DFT results

* NbSi3C2Ge2 (P3m1, #156): GFN1-xTB (tight binding) atomic volume 15.3 Å³ per atom
* Ca2NBr (calcium nitride bromide) (R-3m, #166), +0.75% biaxial strain in the (0001) plane: rev-vdW-DF2 atomic volume 20.3 Å³ per atom
* Y3ScO6 (R3, #146): DFT-PBE atomic volume 14.0 Å³ per atom
* Sc3BBi (Pm-3m, #221): revTPSS atomic volume 20.2 Å³ per atom